Relaxed structures from a DFT study of interstitial O at the 1/2⟨110⟩ 60° dislocation in Ir (Fm-3m)

They can include metastable forms and reference structures, such as a clean host or a free molecule. Learned potentials proposed many of the starting structures, and made any amorphous part.

The defect in the dipole's cell (Ir630O), relaxed in PBEsol with the first 423 atoms held:
631
Lattice="41.2196 0 -0.6772 1.2199 26.5685 0.7014 0 0 8.1259" pbc="T T T"
Ir 24.336 1.26 -0.314
Ir 26.027 3.374 -0.24
Ir 27.737 5.492 -0.171
Ir 22.82 5.698 -0.175
Ir 34.148 7.5 -0.118
Ir 38.822 7.468 -0.115
Ir 29.502 7.641 -0.119
Ir 24.94 7.872 -0.109
Ir 20.484 8.04 -0.073
Ir 35.735 9.694 -0.085
Ir 40.367 9.702 -0.11
Ir 31.114 9.81 -0.072
Ir 26.536 10.019 -0.053
Ir 16.011 7.983 0.024
Ir 21.998 10.23 -0.01
Ir 28.119 12.183 -0.007
Ir 23.564 12.403 0.025
Ir 17.475 10.246 0.074
Ir 19.005 12.484 0.07
Ir 25.146 14.57 0.064
Ir 15.953 14.682 0.139
Ir 20.551 14.695 0.09
Ir 22.118 16.889 0.12
Ir 12.946 10.178 0.213
Ir 14.444 12.432 0.158
Ir 11.351 14.57 0.23
Ir 23.715 19.074 0.159
Ir 11.497 7.925 0.259
Ir 9.859 12.287 0.304
Ir 23.893 25.694 0.313
Ir 8.376 9.992 0.387
Ir 5.27 12.09 0.448
Ir 6.76 14.384 0.36
Ir 3.665 16.476 0.445
Ir 2.274 7.549 0.544
Ir 6.922 7.704 0.468
Ir 3.773 9.811 0.503
Ir 2.172 14.21 0.516
Ir 2.463 0.949 0.604
Ir 3.997 3.19 0.607
Ir 0.762 5.301 0.563
Ir 5.506 5.436 0.586
Ir 0.671 11.952 0.553
Ir 7.292 1.122 0.678
Ir 8.803 3.365 0.669
Ir 10.305 5.602 0.677
Ir 12.145 1.304 0.775
Ir 17.028 1.386 0.948
Ir 13.699 3.519 0.879
Ir 21.9 1.357 1.022
Ir 18.641 3.585 1.041
Ir 23.597 3.489 1.104
Ir 15.245 5.711 1.092
Ir 39.614 5.263 1.228
Ir 25.317 5.599 1.183
Ir 20.22 5.746 1.175
Ir 36.484 7.469 1.239
Ir 41.159 7.496 1.235
Ir 31.819 7.558 1.235
Ir 27.206 7.746 1.238
Ir 18.258 8.008 1.315
Ir 22.705 7.995 1.259
Ir 33.421 9.737 1.276
Ir 38.051 9.682 1.26
Ir 28.818 9.905 1.289
Ir 24.265 10.141 1.319
Ir 39.591 11.913 1.266
Ir 30.401 12.073 1.334
Ir 19.733 10.259 1.379
Ir 25.842 12.299 1.363
Ir 21.284 12.469 1.398
Ir 27.432 14.466 1.405
Ir 22.851 14.649 1.43
Ir 5.482 23.209 1.39
Ir 6.988 25.452 1.382
Ir 13.752 7.978 1.495
Ir 15.216 10.219 1.49
Ir 16.726 12.467 1.462
Ir 13.652 14.636 1.533
Ir 18.251 14.704 1.465
Ir 24.428 16.827 1.468
Ir 15.171 16.891 1.512
Ir 19.802 16.921 1.481
Ir 12.038 19.034 1.535
Ir 16.707 19.131 1.51
Ir 21.382 19.122 1.511
Ir 8.789 21.141 1.481
Ir 13.537 21.285 1.504
Ir 18.272 21.353 1.531
Ir 10.291 23.387 1.456
Ir 15.081 23.522 1.514
Ir 11.82 25.629 1.454
Ir 12.154 12.372 1.579
Ir 9.054 14.484 1.645
Ir 10.546 16.768 1.584
Ir 7.398 18.868 1.626
Ir 23.007 21.306 1.554
Ir 19.867 23.557 1.579
Ir 16.652 25.742 1.564
Ir 21.483 25.749 1.647
Ir 9.222 7.81 1.74
Ir 10.664 10.097 1.656
Ir 7.565 12.187 1.735
Ir 5.95 16.577 1.71
Ir 6.079 9.893 1.807
Ir 4.466 14.286 1.794
Ir 1.602 3.119 1.934
Ir 3.131 5.362 1.928
Ir 4.603 7.618 1.871
Ir 1.461 9.747 1.895
Ir 2.972 12.011 1.86
Ir 4.875 1.031 1.997
Ir 6.399 3.274 1.99
Ir 7.892 5.521 1.958
Ir 9.719 1.218 2.072
Ir 11.224 3.461 2.081
Ir 14.583 1.353 2.225
Ir 19.468 1.397 2.347
Ir 16.165 3.555 2.34
Ir 12.782 5.647 2.277
Ir 24.336 1.26 2.395
Ir 21.138 3.581 2.435
Ir 26.027 3.374 2.469
Ir 27.737 5.492 2.538
Ir 17.706 5.741 2.507
Ir 22.82 5.698 2.534
Ir 34.148 7.5 2.59
Ir 38.822 7.468 2.594
Ir 29.502 7.641 2.589
Ir 24.94 7.872 2.6
Ir 20.484 8.04 2.636
Ir 35.735 9.694 2.624
Ir 40.367 9.702 2.598
Ir 31.114 9.81 2.636
Ir 16.011 7.983 2.732
Ir 26.536 10.019 2.656
Ir 21.998 10.23 2.698
Ir 28.119 12.183 2.702
Ir 23.564 12.403 2.733
Ir 4.559 25.355 2.693
Ir 17.475 10.246 2.783
Ir 19.005 12.484 2.778
Ir 25.146 14.57 2.772
Ir 15.953 14.682 2.848
Ir 20.551 14.695 2.799
Ir 17.486 16.921 2.847
Ir 22.118 16.889 2.828
Ir 6.395 21.055 2.807
Ir 11.166 21.22 2.848
Ir 7.888 23.301 2.78
Ir 12.688 23.464 2.837
Ir 9.407 25.544 2.772
Ir 12.946 10.178 2.922
Ir 14.444 12.432 2.867
Ir 11.351 14.57 2.938
Ir 12.857 16.839 2.896
Ir 9.711 18.96 2.923
Ir 14.371 19.093 2.871
Ir 19.045 19.142 2.863
Ir 23.715 19.074 2.867
Ir 15.905 21.333 2.87
Ir 20.639 21.343 2.898
Ir 17.475 23.554 2.904
Ir 14.233 25.7 2.857
Ir 11.497 7.925 2.968
Ir 9.859 12.287 3.013
Ir 8.244 16.68 2.993
Ir 22.258 23.529 2.953
Ir 23.893 25.694 3.022
Ir 19.07 25.762 2.969
Ir 8.376 9.992 3.096
Ir 6.76 14.384 3.069
Ir 5.106 18.754 3.079
Ir 6.922 7.704 3.177
Ir 3.773 9.811 3.212
Ir 5.27 12.09 3.156
Ir 2.172 14.21 3.225
Ir 3.665 16.476 3.154
Ir 2.463 0.949 3.312
Ir 3.997 3.19 3.316
Ir 0.762 5.301 3.272
Ir 5.506 5.436 3.295
Ir 2.274 7.549 3.253
Ir 0.671 11.952 3.262
Ir 7.292 1.122 3.386
Ir 8.803 3.365 3.377
Ir 10.305 5.602 3.386
Ir 12.145 1.304 3.484
Ir 13.699 3.519 3.587
Ir 17.028 1.386 3.657
Ir 21.9 1.357 3.731
Ir 18.641 3.585 3.749
Ir 23.597 3.489 3.813
Ir 15.245 5.711 3.801
Ir 39.614 5.263 3.937
Ir 25.317 5.599 3.892
Ir 20.22 5.746 3.883
Ir 36.484 7.469 3.947
Ir 41.159 7.496 3.944
Ir 31.819 7.558 3.943
Ir 27.206 7.746 3.947
Ir 18.258 8.008 4.023
Ir 22.705 7.995 3.968
Ir 33.421 9.737 3.985
Ir 38.051 9.682 3.968
Ir 28.818 9.905 3.998
Ir 24.265 10.141 4.028
Ir 39.591 11.913 3.974
Ir 30.401 12.073 4.043
Ir 19.733 10.259 4.088
Ir 25.842 12.299 4.071
Ir 21.284 12.469 4.106
Ir 27.432 14.466 4.114
Ir 22.851 14.649 4.139
Ir 5.482 23.209 4.098
Ir 6.988 25.452 4.091
Ir 13.752 7.978 4.203
Ir 15.216 10.219 4.199
Ir 16.726 12.467 4.17
Ir 13.652 14.636 4.241
Ir 18.251 14.704 4.174
Ir 24.428 16.827 4.177
Ir 15.171 16.891 4.221
Ir 19.802 16.921 4.19
Ir 12.038 19.034 4.244
Ir 16.707 19.132 4.218
Ir 21.382 19.122 4.219
Ir 8.789 21.141 4.19
Ir 13.537 21.285 4.213
Ir 18.272 21.353 4.239
Ir 10.291 23.387 4.164
Ir 15.081 23.522 4.222
Ir 11.82 25.629 4.163
Ir 12.154 12.372 4.288
Ir 10.546 16.768 4.292
Ir 7.398 18.868 4.335
Ir 23.007 21.306 4.263
Ir 19.867 23.557 4.287
Ir 16.652 25.742 4.273
Ir 9.222 7.81 4.449
Ir 10.664 10.097 4.365
Ir 7.565 12.187 4.444
Ir 9.054 14.484 4.353
Ir 5.95 16.577 4.419
Ir 21.483 25.749 4.355
Ir 6.079 9.893 4.516
Ir 4.466 14.286 4.503
Ir 1.602 3.119 4.642
Ir 3.131 5.362 4.637
Ir 4.603 7.618 4.579
Ir 1.461 9.747 4.604
Ir 2.972 12.011 4.569
Ir 4.875 1.031 4.705
Ir 6.399 3.274 4.699
Ir 7.892 5.521 4.667
Ir 9.719 1.218 4.78
Ir 11.224 3.461 4.79
Ir 14.583 1.353 4.933
Ir 16.165 3.555 5.048
Ir 12.782 5.647 4.985
Ir 24.336 1.26 5.103
Ir 19.468 1.397 5.056
Ir 21.138 3.581 5.144
Ir 26.027 3.374 5.178
Ir 27.737 5.492 5.246
Ir 17.706 5.741 5.216
Ir 22.82 5.698 5.243
Ir 34.148 7.5 5.299
Ir 38.822 7.468 5.302
Ir 29.502 7.641 5.298
Ir 24.94 7.872 5.308
Ir 20.484 8.04 5.344
Ir 35.735 9.694 5.333
Ir 40.367 9.702 5.307
Ir 31.114 9.81 5.345
Ir 16.011 7.983 5.441
Ir 26.536 10.019 5.365
Ir 21.998 10.23 5.407
Ir 28.119 12.183 5.411
Ir 23.564 12.403 5.442
Ir 4.559 25.355 5.402
Ir 17.475 10.246 5.492
Ir 19.005 12.484 5.487
Ir 25.146 14.57 5.481
Ir 20.551 14.695 5.508
Ir 22.118 16.889 5.537
Ir 6.395 21.055 5.516
Ir 7.888 23.301 5.489
Ir 12.688 23.464 5.546
Ir 9.407 25.544 5.481
Ir 12.946 10.178 5.63
Ir 14.444 12.432 5.576
Ir 11.351 14.57 5.647
Ir 15.953 14.682 5.556
Ir 12.857 16.839 5.605
Ir 17.486 16.921 5.556
Ir 9.711 18.96 5.631
Ir 14.371 19.093 5.58
Ir 19.045 19.142 5.572
Ir 23.715 19.074 5.576
Ir 11.166 21.22 5.557
Ir 15.905 21.333 5.579
Ir 20.639 21.343 5.607
Ir 17.475 23.554 5.613
Ir 14.233 25.7 5.565
Ir 11.497 7.925 5.676
Ir 9.859 12.287 5.722
Ir 8.244 16.68 5.702
Ir 22.258 23.529 5.662
Ir 23.893 25.694 5.73
Ir 19.07 25.762 5.678
Ir 8.376 9.992 5.804
Ir 6.76 14.384 5.778
Ir 5.106 18.754 5.788
Ir 6.922 7.704 5.885
Ir 3.773 9.811 5.921
Ir 5.27 12.09 5.865
Ir 2.172 14.21 5.933
Ir 3.665 16.476 5.862
Ir 2.463 0.949 6.021
Ir 3.997 3.19 6.024
Ir 0.762 5.301 5.981
Ir 5.506 5.436 6.003
Ir 2.274 7.549 5.961
Ir 0.671 11.952 5.971
Ir 7.292 1.122 6.095
Ir 8.803 3.365 6.086
Ir 10.305 5.602 6.094
Ir 12.145 1.304 6.192
Ir 13.699 3.519 6.296
Ir 17.028 1.386 6.366
Ir 21.9 1.357 6.439
Ir 23.597 3.489 6.521
Ir 18.641 3.585 6.458
Ir 15.245 5.711 6.509
Ir 39.614 5.263 6.645
Ir 25.317 5.599 6.6
Ir 20.22 5.746 6.592
Ir 36.484 7.469 6.656
Ir 41.159 7.496 6.652
Ir 31.819 7.558 6.652
Ir 27.206 7.746 6.655
Ir 18.258 8.008 6.732
Ir 22.705 7.995 6.677
Ir 33.421 9.737 6.694
Ir 38.051 9.682 6.677
Ir 28.818 9.905 6.707
Ir 24.265 10.141 6.737
Ir 39.591 11.913 6.683
Ir 19.733 10.259 6.796
Ir 30.401 12.073 6.752
Ir 25.842 12.299 6.78
Ir 21.284 12.469 6.815
Ir 27.432 14.466 6.823
Ir 22.851 14.649 6.848
Ir 5.482 23.209 6.807
Ir 6.988 25.452 6.799
Ir 13.752 7.978 6.912
Ir 15.216 10.219 6.908
Ir 16.726 12.467 6.879
Ir 18.251 14.704 6.882
Ir 24.428 16.827 6.886
Ir 15.171 16.891 6.929
Ir 19.802 16.921 6.899
Ir 16.707 19.132 6.927
Ir 21.382 19.122 6.928
Ir 8.789 21.141 6.899
Ir 13.537 21.285 6.922
Ir 18.272 21.353 6.948
Ir 10.291 23.387 6.873
Ir 15.081 23.522 6.931
Ir 11.82 25.629 6.871
Ir 12.154 12.372 6.997
Ir 13.652 14.636 6.95
Ir 10.546 16.768 7.001
Ir 7.398 18.868 7.043
Ir 12.038 19.034 6.952
Ir 23.007 21.306 6.971
Ir 19.867 23.557 6.996
Ir 16.652 25.742 6.982
Ir 10.664 10.097 7.074
Ir 9.054 14.484 7.062
Ir 5.95 16.577 7.128
Ir 21.483 25.749 7.064
Ir 9.222 7.81 7.158
Ir 6.079 9.893 7.224
Ir 7.565 12.187 7.153
Ir 4.466 14.286 7.211
Ir 3.131 5.362 7.346
Ir 4.603 7.618 7.288
Ir 1.461 9.747 7.313
Ir 2.972 12.011 7.277
Ir 4.875 1.031 7.414
Ir 1.602 3.119 7.351
Ir 6.399 3.274 7.407
Ir 7.892 5.521 7.376
Ir 9.719 1.218 7.489
Ir 11.224 3.461 7.498
Ir 14.583 1.353 7.642
Ir 12.782 5.647 7.694
Ir 19.468 1.397 7.765
Ir 16.165 3.555 7.757
Ir 21.138 3.581 7.852
Ir 17.706 5.741 7.925
Ir 4.559 25.355 8.11
Ir 6.395 21.055 8.225
Ir 7.888 23.301 8.198
Ir 9.407 25.544 8.19
Ir 12.857 16.839 8.313
Ir 17.486 16.921 8.265
Ir 9.711 18.96 8.34
Ir 14.371 19.093 8.289
Ir 19.045 19.142 8.28
Ir 11.166 21.22 8.266
Ir 15.905 21.333 8.287
Ir 20.639 21.343 8.316
Ir 12.688 23.464 8.254
Ir 17.475 23.554 8.321
Ir 14.233 25.7 8.274
Ir 8.244 16.68 8.411
Ir 22.258 23.529 8.371
Ir 19.07 25.762 8.387
Ir 5.106 18.754 8.497
Ir 34.02 0.851 -0.253
Ir 29.179 1.051 -0.29
Ir 38.868 0.867 -0.176
Ir 35.641 3.047 -0.185
Ir 30.854 3.17 -0.221
Ir 32.511 5.319 -0.16
Ir 40.438 3.08 -0.126
Ir 37.246 5.252 -0.139
Ir 37.294 11.894 -0.065
Ir 38.824 14.129 -0.055
Ir 40.339 16.368 -0.079
Ir 41.808 18.609 -0.069
Ir 32.691 11.984 -0.033
Ir 34.266 14.15 0
Ir 29.706 14.345 0.035
Ir 35.829 16.331 0.021
Ir 31.287 16.504 0.077
Ir 26.728 16.74 0.107
Ir 37.304 18.625 0.1
Ir 32.89 18.669 0.131
Ir 34.775 20.584 0.131
Ir 28.34 18.904 0.155
Ir 30.106 21.053 0.215
Ir 25.367 21.24 0.207
Ir 40.302 20.871 0.312
O 35.313 22.464 0.319
Ir 31.841 23.177 0.283
Ir 27.036 23.384 0.27
Ir 28.713 25.506 0.339
Ir 37.199 23.048 0.376
Ir 33.573 25.286 0.363
Ir 41.827 23.078 0.5
Ir 38.558 25.246 0.459
Ir 36.436 0.832 1.132
Ir 31.602 0.946 1.082
Ir 26.758 1.157 1.052
Ir 33.253 3.09 1.148
Ir 28.444 3.271 1.123
Ir 38.034 3.044 1.193
Ir 34.881 5.269 1.204
Ir 30.13 5.401 1.186
Ir 34.991 11.92 1.307
Ir 36.547 14.111 1.332
Ir 41.105 14.156 1.253
Ir 38.083 16.351 1.329
Ir 3.976 20.986 1.341
Ir 2.146 25.288 1.279
Ir 31.984 14.239 1.372
Ir 33.553 16.387 1.411
Ir 29.016 16.636 1.45
Ir 39.554 18.598 1.385
Ir 35.107 18.499 1.496
Ir 30.629 18.787 1.5
Ir 26.035 18.999 1.513
Ir 37.918 20.838 1.625
Ir 32.494 20.95 1.569
Ir 27.743 21.153 1.565
Ir 29.433 23.287 1.637
Ir 24.641 23.47 1.613
Ir 31.13 25.403 1.704
Ir 26.298 25.609 1.682
Ir 2.84 18.652 1.847
Ir 39.419 23.048 1.798
Ir 34.177 23.128 1.815
Ir 36.031 25.19 1.759
Ir 0.055 0.897 1.912
Ir 1.387 16.405 1.882
Ir 40.943 25.255 1.874
Ir 29.178 1.053 2.418
Ir 38.847 0.85 2.534
Ir 34.016 0.86 2.458
Ir 35.643 3.045 2.522
Ir 30.85 3.176 2.484
Ir 32.512 5.318 2.548
Ir 1.525 20.934 2.468
Ir 40.425 3.069 2.582
Ir 37.245 5.251 2.57
Ir 37.294 11.891 2.641
Ir 40.34 16.371 2.631
Ir 41.808 18.612 2.637
Ir 32.691 11.981 2.676
Ir 34.265 14.149 2.709
Ir 38.825 14.129 2.652
Ir 29.709 14.353 2.743
Ir 35.832 16.315 2.736
Ir 3.061 23.124 2.67
Ir 31.29 16.516 2.789
Ir 26.726 16.738 2.816
Ir 37.315 18.587 2.796
Ir 32.879 18.67 2.851
Ir 28.341 18.903 2.863
Ir 35.025 20.823 2.882
Ir 30.111 21.054 2.926
Ir 25.36 21.239 2.913
Ir 40.313 20.881 3.022
Ir 36.784 22.953 3.042
Ir 31.812 23.175 3.003
Ir 27.026 23.383 2.976
Ir 28.713 25.508 3.048
Ir 33.558 25.302 3.1
Ir 41.833 23.085 3.213
Ir 38.458 25.187 3.161
Ir 36.43 0.833 3.843
Ir 31.596 0.955 3.79
Ir 26.759 1.157 3.762
Ir 28.445 3.271 3.832
Ir 38.031 3.044 3.903
Ir 33.253 3.086 3.859
Ir 34.88 5.27 3.912
Ir 30.131 5.4 3.895
Ir 34.991 11.919 4.016
Ir 36.552 14.091 4.038
Ir 41.106 14.155 3.961
Ir 38.087 16.344 4.042
Ir 3.976 20.984 4.05
Ir 2.146 25.287 3.987
Ir 31.985 14.24 4.081
Ir 33.556 16.395 4.117
Ir 39.554 18.613 4.1
Ir 29.014 16.634 4.158
Ir 35.106 18.529 4.169
Ir 30.622 18.789 4.208
Ir 26.036 18.998 4.221
Ir 32.524 20.934 4.277
Ir 37.833 20.862 4.315
Ir 27.72 21.151 4.271
Ir 29.401 23.283 4.341
Ir 24.641 23.469 4.322
Ir 34.306 23.018 4.376
Ir 31.128 25.401 4.414
Ir 26.299 25.608 4.391
Ir 39.387 23.04 4.485
Ir 36.038 25.192 4.472
Ir 0.056 0.895 4.619
Ir 1.387 16.406 4.59
Ir 2.84 18.652 4.556
Ir 40.931 25.25 4.577
Ir 29.179 1.052 5.128
Ir 34.021 0.852 5.166
Ir 38.855 0.856 5.238
Ir 35.643 3.046 5.233
Ir 30.85 3.178 5.2
Ir 1.508 20.939 5.175
Ir 40.429 3.071 5.29
Ir 32.512 5.319 5.256
Ir 37.246 5.252 5.278
Ir 40.341 16.37 5.336
Ir 41.811 18.61 5.347
Ir 37.294 11.891 5.354
Ir 32.692 11.981 5.384
Ir 38.825 14.128 5.362
Ir 34.266 14.151 5.416
Ir 35.834 16.318 5.433
Ir 3.081 23.123 5.376
Ir 29.71 14.354 5.454
Ir 31.288 16.512 5.495
Ir 26.727 16.739 5.524
Ir 37.313 18.594 5.514
Ir 32.871 18.658 5.543
Ir 28.344 18.906 5.573
Ir 35.329 20.833 5.596
Ir 30.11 21.053 5.618
Ir 25.363 21.239 5.624
Ir 40.314 20.88 5.727
Ir 31.829 23.17 5.694
Ir 27.024 23.384 5.691
Ir 36.882 22.996 5.784
Ir 33.549 25.302 5.783
Ir 28.713 25.507 5.756
Ir 41.849 23.086 5.91
Ir 38.478 25.205 5.863
Ir 31.6 0.948 6.494
Ir 26.758 1.156 6.471
Ir 28.443 3.271 6.541
Ir 36.436 0.829 6.551
Ir 38.032 3.045 6.612
Ir 33.253 3.089 6.567
Ir 34.88 5.268 6.62
Ir 30.131 5.4 6.605
Ir 34.991 11.92 6.725
Ir 36.549 14.106 6.746
Ir 41.105 14.156 6.669
Ir 38.084 16.35 6.749
Ir 2.152 25.29 6.692
Ir 31.984 14.239 6.792
Ir 33.553 16.388 6.825
Ir 35.102 18.498 6.833
Ir 39.556 18.599 6.801
Ir 3.982 20.984 6.761
Ir 29.014 16.634 6.867
Ir 30.627 18.789 6.923
Ir 26.035 18.998 6.93
Ir 34.192 23.073 6.934
Ir 32.433 20.925 6.96
Ir 37.878 20.859 7.009
Ir 27.733 21.153 6.98
Ir 29.429 23.284 7.044
Ir 24.638 23.469 7.032
Ir 31.129 25.402 7.125
Ir 26.298 25.608 7.101
Ir 39.45 23.046 7.171
Ir 36.032 25.177 7.175
Ir 0.059 0.898 7.328
Ir 1.387 16.405 7.3
Ir 2.84 18.652 7.264
Ir 40.955 25.258 7.281
Ir 1.51 20.929 7.88
Ir 3.052 23.121 8.083
